DFT results

Na2Au in I4/mcm | DFT (LDA) | mean density of states in a window of roughly ±0.2 eV centred on EF 0.299 states/eV per atom
Ti3CN2(001) slab in I4/mmm, 19.1 Å slab | DFT-PBEsol | mean density of states in a window of roughly ±0.2 eV centred on EF 0.337 states/eV per atom